{"formula": "stack of two α-In2Se3-type In2S3 quintuple layers in the AbBcA BaCcB configuration with their tetrahedrally coordinated sides at the outer surfaces", "case": "stacking listed bottom to top, anions in uppercase, symmetric dual-gate doping, electronic temperature 300 K, fixed atomic positions, step = top minus bottom vacuum potential, both extrapolated to the midplane between the outermost atoms", "xc": "rev-vdW-DF2", "remark": "the same calculation in r2SCAN+rVV10 missed its lab check", "electrostatic potential jump at a sheet hole density of 3×10¹³ cm⁻² [mV]": 8.4, "electrostatic potential jump at a sheet hole density of 1×10¹³ cm⁻² [mV]": 9.9, "electrostatic potential jump at a sheet hole density of 0.3×10¹³ cm⁻² [mV]": 10.6, "ΔV (undoped) [mV]": 10.9, "electrostatic potential jump at a sheet electron density of 0.3×10¹³ cm⁻² [mV]": 10.5, "electrostatic potential jump at a sheet electron density of 1×10¹³ cm⁻² [mV]": 9.7}